Computed values

RPBE//r2SCAN+rVV10 run on initially clean Al(111) after adsorption of 10.9 H atoms per nm², reaction 1/2 H2(g) → H(surface), 0.83 nm² cell (remark: r2SCAN+rVV10 missed its lab check; a rebuilt layer, which a real surface needn't reach) finished: mean reaction energy (from zero up to this coverage) = 0.21 eV, mean reaction energy (from 7.3 per nm² up to this coverage) = 0.23 eV
rev-vdW-DF2//r2SCAN+rVV10 run on partially Br-substituted Si(110):H (one H per top Si atom, 4.8 H nm⁻² exchanged for Br), reaction H(surface) + HBr(g) → Br(surface) + H2(g), 1.25 nm² cell (remark: r2SCAN+rVV10 missed its lab check on metals) finished: mean reaction energy (from zero up to this coverage) = -0.83 eV, mean reaction energy (from 2.4 per nm² up to this coverage) = -0.78 eV
RPBE//r2SCAN+rVV10 run on initially clean Ni(111) after adsorption of 6.4 S atoms per nm², reaction H2S(g) → S(surface) + H2(g), 0.62 nm² cell (remark: r2SCAN+rVV10 missed its lab check; its electronic state is in doubt) finished: mean reaction energy (from zero up to this coverage) = -1.27 eV
rev-vdW-DF2//r2SCAN+rVV10 run on initially bare Cu(110), after adsorbing 16.7 O per nm², reaction 1/2 O2(g) → O(surface), 0.72 nm² cell (remark: r2SCAN+rVV10 missed its lab check; a rebuilt layer, which a real surface needn't reach; r2SCAN+rVV10's magnetism here may be an artefact) finished: mean reaction energy (from zero up to this coverage) = -1.49 eV, mean reaction energy (from 11.2 per nm² up to this coverage) = -1.10 eV